## orthorhombic BaIr2Ga5 (space group No. 71)
r2SCAN results
volume: 20.6 Å³ per atom

## monoclinic AgHgPS2O2 (space group No. 5)
DD-RSH-CAM results
theoretical smallest direct gap: 4.049 eV